Computed values

## gas-phase dissociation BMe(NMe2)2 → BMe(NMe2) + NMe2
CCSD(T)//ωB97X-D3(BJ) results
remark: not checked against measurements
bond dissociation energy at 0 K: 4.68 eV

## gas-phase dissociation CrO2(OH)(OiPr) → CrO(OH)(OiPr) + O
PBE0-D3(BJ)//ωB97X-D3(BJ) results
remark: not checked against measurements; the double hybrid and the other functionals disagree
bond dissociation energy at 0 K: 4.10 eV

## gas-phase dissociation BMe2(OPh) → BMe2 + OPh
PBE0-D3(BJ)//ωB97X-D3(BJ) results
remark: not checked against measurements
bond dissociation energy at 0 K: 4.86 eV

## gas-phase dissociation Fe(chd)(CO)3 → Fe(chd)(CO)2 + CO, chd: 1,3-cyclohexadiene
B2GP-PLYP-D3(BJ)//ωB97X-D3(BJ) results
remark: not checked against measurements; a ground state's spin is unsure
bond dissociation energy at 0 K: 2.68 eV

## gas-phase dissociation PdCpH → PdCp + H
CCSD(T)//ωB97X-D3(BJ) results
remark: not checked against measurements; a structure keeps a stray imaginary mode
bond dissociation energy at 0 K: 2.58 eV

## gas-phase dissociation GaCl(NEt2) → GaCl + NEt2
CCSD(T)//ωB97X-D3(BJ) results
remark: not checked against measurements
bond dissociation energy at 0 K: 0.90 eV

## gas-phase dissociation HfCp(NH2)2 → HfCp(NH2) + NH2
CCSD(T)//ωB97X-D3(BJ) results
remark: not checked against measurements
bond dissociation energy at 0 K: 4.38 eV

## gas-phase dissociation Pt(OH)(dmap) → Pt(dmap) + OH, dmap: 1-dimethylamino-2-propoxo
r2SCAN-D4//ωB97X-D3(BJ) results
remark: not checked against measurements
bond dissociation energy at 0 K: 4.15 eV

## gas-phase dissociation LaCp2(SH) → LaCp2 + SH
r2SCAN-D4//ωB97X-D3(BJ) results
remark: not checked against measurements
bond dissociation energy at 0 K: 3.91 eV

## gas-phase dissociation Ti(OtBu)4 → Ti(OtBu)3 + OtBu
ωB97M-V//ωB97X-D3(BJ) results
remark: not checked against measurements
bond dissociation energy at 0 K: 4.12 eV

## gas-phase dissociation BMe2(OPh) → BMe(OPh) + CH3
B2GP-PLYP-D3(BJ)//ωB97X-D3(BJ) results
remark: not checked against measurements
bond dissociation energy at 0 K: 4.36 eV

## gas-phase dissociation BF3(PMe3) → BF3 + PMe3
CCSD(T)//ωB97X-D3(BJ) results
remark: not checked against measurements
bond dissociation energy at 0 K: 0.62 eV

## gas-phase dissociation LaCl3(PMe3) → LaCl2(PMe3) + Cl
PBE0-D3(BJ)//ωB97X-D3(BJ) results
remark: not checked against measurements
bond dissociation energy at 0 K: 5.55 eV

## gas-phase dissociation YCp2(SiH3) → YCp(SiH3) + Cp
r2SCAN-D4//ωB97X-D3(BJ) results
remark: not checked against measurements
bond dissociation energy at 0 K: 4.52 eV

## dissociation of gaseous Sn(O<sub>2</sub>CH)<sub>2</sub> into Sn(O<sub>2</sub>CH) and O<sub>2</sub>CH
CCSD(T)//ωB97X-D3(BJ) results
remark: not checked against measurements
bond dissociation energy at 0 K: 4.41 eV

## the gas-phase dissociation Y(iPr)Cl2 → YCl2 + iPr
ωB97M-V//ωB97X-D3(BJ) results
remark: not checked against measurements
bond dissociation energy at 0 K: 2.66 eV